Simulation summary

Formula & Symmetry & Method & Remark & Result \\
\hline
Sr$_{2}$MnNi$_{3}$As$_{4}$ & #115 & DFT-r2SCAN & - & d ln M/d ln V 0.58; incompressibility K 88.0 GPa \\
Rb$_{2}$CaGeBr$_{6}$ & #225 & r2SCAN+rVV10 & - & electron DOS effective mass 1.2 mₑ; effective density of states in the conduction band at 300 K 3.2e+19 cm⁻³; energy difference between the first and second conduction bands 0.47 eV; effective mass of a hole (m*$_{h}$) 1.5 mₑ; density of states effective mass of holes 4.1 mₑ; valence band effective density of states N$_{v}$ at 300 K 2.1e+20 cm⁻³ \\
orthorhombic Zr₂AgN & Cmcm & DFT-r2SCAN & - & perceptual lightness L* 78; color coordinate a* 2; yellowness (b*) 7; CIELAB chroma C* 7 \\
Co$_{6}$Al$_{5}$Si & #65 & DFT-r2SCAN & - & volume per atom 11.2 Å3/atom \\
Ba$_{3}$LaPa$_{2}$N$_{6}$ & #12 & DFT-r2SCAN & - & density of states at the Fermi level with spin-orbit coupling 0.24 per eV per atom \\
Rb$_{2}$PaAt$_{6}$ & #225 & r2SCAN+rVV10 & - & volume per atom 49.0 Å3/atom \\
LiRh$_{3}$ & #44 & DFT-r2SCAN & - & stiffness matrix element C$_{44}$ 76.9 GPa; stiffness matrix element C$_{55}$ 97.4 GPa; stiffness matrix element C$_{66}$ 62.4 GPa \\
Y2FeNiC & P4/mmm & DFT-r2SCAN & - & small-sphere absorption in water over the 400–700 nm range 18 μm²/μm³; small-sphere absorption in water over the 700–1350 nm range 6.7 μm²/μm³ \\
Sc$_{4}$BiAs$_{2}$ & #63 & DFT-r2SCAN & - & Re ε$_{r}$ at 633 nm wavelength 12; imaginary part of the relative permittivity at 633 nm 12 \\
La$_{2}$Rh$_{4}$CuGa$_{3}$ & #115 & DFT-r2SCAN & - & reflectance at a wavelength of 450 nm 51 %; reflectance at a wavelength of 550 nm 58 %; reflectance at a wavelength of 633 nm 58 %; reflectance at a wavelength of 650 nm 57 % \\
CaLaNiO4 & I4mm & DFT-HSE06 & - & largest unsigned sphere-projected magnetic moment among nickel sites 1.14 Bohr magnetons \\
ordered CsCd$_{0.5}$Zn$_{0.5}$F$_{3}$ & #225 & DFT-r2SCAN & - & 2p-projected electron count per F site in the occupied bands 5.8; normalized first moment of the occupied F 2p projected density of states about the VBM -1.88 eV \\
Cs2TlTa6Cl18 & R-3 & r2SCAN+rVV10 & - & principal EFG component V$_{zz}$ at the Ta site -31.3 ×10²¹ V/m²; (V$_{xx}$ − V$_{yy}$)/V$_{zz}$ at the Ta site 0.01; magnitude of C$_{Q}$(Ta) 2398 MHz; highest-frequency Ta NQR line 514 MHz \\
LaGaV$_{2}$O$_{8}$ & #164 & DFT-r2SCAN & - & CBM effective mass 4.20 mₑ \\
YMg$_{2}$Au$_{4}$Al & #166 & DFT-r2SCAN & - & principal EFG component V$_{zz}$ at the Y site -0.45 ×10²¹ V/m²; (V$_{xx}$ − V$_{yy}$)/V$_{zz}$ at the Y site 0.00; principal EFG component V$_{zz}$ at the Mg site 0.96 ×10²¹ V/m²; (V$_{xx}$ − V$_{yy}$)/V$_{zz}$ at the Mg site 0.00; magnitude of C$_{Q}$(Mg) 4.60 MHz; highest-frequency Mg NQR line 1.38 MHz \\
Cs$_{3}$Ag$_{2}$NpBr$_{9}$ & #164 & r2SCAN+U & - & ⟨V$_{Bader}$⟩(Cs) 41.6 Å^3; ⟨V$_{Bader}$⟩(Ag) 20.0 Å^3; ⟨V$_{Bader}$⟩(Np) 19.6 Å^3; ⟨V$_{Bader}$⟩(Br) 39.4 Å^3 \\
Hf3Mn2Si4 & C2/m & DFT-r2SCAN & - & free-carrier plasma frequency 1.78 eV; √⟨v_F²⟩ 1.96 ×10⁵ m/s; ρ$_{0λ}$ product 33.7 ×10⁻¹⁶ Ω m²; plasma frequency along the direction where it is lowest 1.63 eV; maximum plasma frequency 1.94 eV; resistivity–mean free path product along the best axis 28.8 ×10⁻¹⁶ Ω m² \\
ordered Cs$_{0.5}$Na$_{0.5}$AgCl$_{2}$ & #23 & r2SCAN+rVV10 & - & hole eff. mass (b direction) 0.69 mₑ; hole eff. mass (a direction) 0.88 mₑ; m$_{h}$* (∥ c) 1.4 mₑ \\
MgTaVO$_{6}$ & #102 & DFT-HSE06 & - & calculated VBM–CBM gap 2.28 eV \\
MgZrRhGa & #216 & DFT-r2SCAN & - & DOS at E$_{F}$ 0.54 per eV per atom \\
La$_{6}$Al$_{2}$SiSe$_{14}$ & #143 & r2SCAN+rVV10 & - & energy separation between the two highest valence bands 0.04 eV \\
As2Se2S & C2/m & r2SCAN+rVV10 & - & energy separation between the two highest valence bands 0.36 eV \\
KNaBeBr$_{4}$ & #11 & r2SCAN+rVV10 & - & enthalpy of formation -1.59 eV atom⁻¹ \\
Rb2Cu3ZnF12 & R-3m & DFT-r2SCAN & - & ⟨V$_{Bader}$⟩(Rb) 29.5 Å^3; ⟨V$_{Bader}$⟩(Cu) 7.3 Å^3; ⟨V$_{Bader}$⟩(Zn) 8.3 Å^3; ⟨V$_{Bader}$⟩(F) 14.2 Å^3 \\
Mg3Ni2Ag & P4/mmm & DFT-r2SCAN & - & principal EFG component V$_{zz}$ at the Ni site -1.03 ×10²¹ V/m²; (V$_{xx}$ − V$_{yy}$)/V$_{zz}$ at the Ni site 0.00; magnitude of C$_{Q}$(Ni) 4.02 MHz; highest-frequency Ni NQR line 2.01 MHz; principal EFG component V$_{zz}$ at the Ag site 1.48 ×10²¹ V/m²; (V$_{xx}$ − V$_{yy}$)/V$_{zz}$ at the Ag site 0.00 \\
Mn$_{2}$RhPt$_{9}$ & #123 & DFT-r2SCAN & - & d ln M/d ln V 0.58; incompressibility K 237 GPa \\
ScHf2Al6 & P6/mmm & DFT-r2SCAN & - & average Bader charge of Sc 1.33 e; average Bader charge of Hf 0.99 e; average Bader charge of Al -0.55 e \\
Nb$_{4}$CS$_{5}$ & #12 & DFT-r2SCAN & - & reflectance at a wavelength of 450 nm 44 %; reflectance at a wavelength of 550 nm 49 %; reflectance at a wavelength of 633 nm 49 %; reflectance at a wavelength of 650 nm 49 % \\
VSbO$_{5}$ & #15 & DFT-r2SCAN & - & principal EFG component V$_{zz}$ at the V site 3.93 ×10²¹ V/m²; (V$_{xx}$ − V$_{yy}$)/V$_{zz}$ at the V site 0.06; magnitude of C$_{Q}$(V) 4.94 MHz; highest-frequency V NQR line 1.06 MHz; principal EFG component V$_{zz}$ at the Sb site -13.1 ×10²¹ V/m²; (V$_{xx}$ − V$_{yy}$)/V$_{zz}$ at the Sb site 0.25 \\
Cs2NpO4 & I4/mmm & DFT-r2SCAN & - & bulk modulus B 45 GPa \\
Y$_{2}$NiB$_{4}$O$_{10}$ & #14 & r2SCAN+U shifted to the HSE06 gap & - & refractive index n along [010] at λ = 589 nm 1.82; refractive index at 589 nm at 40° to the c axis 1.83; refractive index at 589 nm for light polarized at 41° to a 1.86 \\
PdAuSb$_{2}$ & #164 & DFT-r2SCAN & metallic, and in good metals electrons carry most of the heat & κ$_{e}$ (Wiedemann–Franz, 300 K) 41 W/(m·K); Pugh ratio (K/G) 4.94; longitudinal wave velocity 3.51 km s⁻¹; v$_{t}$ 1.40 km s⁻¹; average sound velocity 1.59 km s⁻¹; θ$_{D}$ 168 K; amorphous limit of the lattice thermal conductivity 0.44 W/(m·K) \\